Compound, Functional, Remark, Defect formation energy at the boundary minus that of the same defect in bulk NiSi [eV]
diffusion of the pair of substitutional S and a vacancy on Si sites along the (111) twin boundary in MnP-type NiSi, PBEsol, not checked against measurements, -1.15